We ran rVV10 on C20H28Se4 in P-1 and found that its energy of formation is -0.07 eV per atom.

We ran MACE-MPA-0+D3(BJ) (machine-learned potential) on neptunyl fluoride in R-3m (+2% strain applied along the [11-20] axis) (remark: without LO-TO splitting) and found that its top optical phonon is 933 cm⁻¹.

When MgZn2Cl6 in C2/m (under biaxial strain of -1.5% in the (001) plane) is calculated with PBE0, the calculated smallest direct gap is 6.821 eV.

When Mn2FeAl3 in P4/mmm (under biaxial strain of -2% in the (001) plane) is calculated with DFT (PBEsol), the strain normal to the (001) plane is 2.786 %.

We ran hybrid DFT (HSE06) on Co4NiCu5 in P3m1 and found that its net moment is 0.82 μB per atom.

When Sc2CF2 in R-3m is calculated with rev-vdW-DF2 (remark: without LO-TO splitting), the top optical phonon is 666 cm⁻¹.

We ran optB88-vdW on Sc4Pd3Zn in P4/mmm and found that its volume is 18.0 Å³ per atom.

When SnTe2 in Fd-3m is calculated with PBEsol+D3(BJ), the density of states within about 0.4 eV of the Fermi level is 0.673 states/eV per atom.

We ran DFT (LDA) on InAl4P2As3 in Imm2 and found that its hole mass (harmonic mean over directions) is 0.370 m_e.

We ran DFT (PBEsol) on Pt5NiPd4 in P4/mmm (in the Pt5NiCu4 lattice) and found that its density of states within about 0.2 eV of the Fermi level is 1.492 states/eV per atom, its spin polarisation near the Fermi level is -1.44 % and its largest spin moment on one atom is 0.221 μB.

We ran DFT (LDA) on BeGePSb in Cc (remark: doubtful: the gap is so narrow that the bands may be inverted) and found that its mean electron mass is 0.29 electron masses.

When BaAs2O4 in R-3m is calculated with MACE-MPA-0+D3(BJ) (machine-learned potential) (remark: without LO-TO splitting), the top optical phonon is 793 cm⁻¹.

When chalcopyrite copper gallium diselenide (under biaxial strain of -0.8% in the (110) plane) is calculated with DFT (r2SCAN), the median energy of the optical transitions is 4.339 eV, the energy relative to the unstrained cell is 1.229 meV/atom and the mean in-plane stress, positive in tension is -1.071 GPa.

When Rb3CoH6 in Fm-3m (under biaxial strain of +1.2% in the (111) plane) is calculated with DFT (PBEsol), the volume is 15.2 Å³ per atom.

When C6H12N2O4 in P-1 is calculated with r2SCAN+D3(BJ), the onset of strong absorption (10 per μm) is 3.792 eV, the reflectance at 589 nm is 7.453 %, the refractive index at 589 nm is 1.751, the extinction coefficient at 589 nm is 0.000, the refractive index at 193 nm is 1.770 and the extinction coefficient at 193 nm is 0.029.

We ran hybrid DFT (HSE06) on LiYbAg2Sb2 in P-3m1 (under biaxial strain of +1.5% in the (0001) plane) and found that its density of states within about 0.2 eV of the Fermi level is 0.319 states/eV per atom.